DFT results

Crystal, Space group, System, Method, Remark, Result
CuSbSe, P213, -, DFT-LDA, -, average DOS within approximately ±0.4 eV of the Fermi level 0.472 states/eV per atom
Ni6In2C, Fm-3m, "(111) surface, 17.3 Å film", r²SCAN+rVV10, -, average DOS within approximately ±0.2 eV of the Fermi level 0.585 states/eV per atom
rhombohedral B5SbAs4, R3m, -, r²SCAN, -, a-axis lattice constant 3.455 Å; lattice parameter c 42.35 Å; mass density 5.410 g/cm^3; mean NN distance 2.082 Å; shortest nearest-neighbor distance 2.048 Å
orthorhombic LaNiGe2, Pnma, "(001) slab, 10.5 Å film", HSE, doubtful: it includes the strain energy of another functional's geometry, surface energy σ 1.25 J/m^2
tetragonal La3ScSn12, P4/mmm, -, v2-sregTM, -, average DOS within approximately ±0.4 eV of the Fermi level 0.567 states/eV per atom
tetragonal Rh3NiZn4, P4/mmm, "Ga replacing Zn (14-fold site), 25% Ga", HSE, -, average DOS within approximately ±0.4 eV of the Fermi level 0.274 states/eV per atom
Sc6In2O, Fm-3m, "neutral Sc vacancy, 36-atom cell, from the pure elements", SevenNet-l3i5 (machine-learned potential), -, E_f 1.20 eV
triclinic W2RuSe4, P-1, -, r²SCAN, -, theoretical largest gap near E_F 0.633 eV; theoretical energy gap between occupied and unoccupied states 0.633 eV